crystal	symmetry	case	theory	result
Ba3SrY2Sb2O12	R3	electrons	HSE06 + SOC	maximum S²σ/τ at 600 K for abs(S) ≥ 100 μV/K 15 ×10¹⁰ W/(m K² s)
La2AuAs2O	C2/m	197Au Mössbauer spectrum	r2SCAN	ΔEQ(Au) 5.34 mm/s; electric field gradient Vzz at Au 49.6 ×10²¹ V/m²; asymmetry parameter η of the Au EFG tensor 0.29
HgZn2Se3	Cc, #9	-	r2SCAN+rVV10	electric field gradient Vzz at Hg 3.11 ×10²¹ V/m²; asymmetry parameter η of the Hg EFG tensor 0.51; absolute value of eQV_zz/h at the mercury nucleus 29.1 MHz; frequency of the uppermost Hg NQR line 15.2 MHz
Ba4AuZn3	Pmm2, #25	-	r2SCAN	electric field gradient Vzz at Au -13.7 ×10²¹ V/m²; asymmetry parameter η of the Au EFG tensor 0.17; absolute value of eQV_zz/h at the gold nucleus 182 MHz; frequency of the uppermost Au NQR line 91.3 MHz